Task: estimate the r2SCAN meta-GGA result for Tl2O3 in P21.
Answer: magnetic moment per atom 0.00 Bohr magnetons per atom

Task: estimate the r²SCAN+U fit to orders, Monte Carlo result for Fe3CrO6 in R-3 (transition: Curie).
Answer: Curie temperature T<sub>C</sub> by total-energy mapping 648 K